First-principles data

the HfPt2Si2 (1 0 0) surface (space group I4/mmm, No. 139) (d_slab = 7.9 Å) was studied in r²SCAN, where its mean NN distance equals 2.431 Å, its film thickness t from the outermost nuclear positions equals 6.747 Å and its minimum interatomic distance equals 2.322 Å.